DFT results

We ran r2SCAN meta-GGA on a neutral Zn vacancy (5-fold site) in Ba2MgZn3Al4 in P-4m2 (30-atom cell) and found that its mean radial displacement of the defect's first coordination shell (positive outward) is 0.191 angstrom and its largest atomic shift in the host crystal is 0.761 angstrom.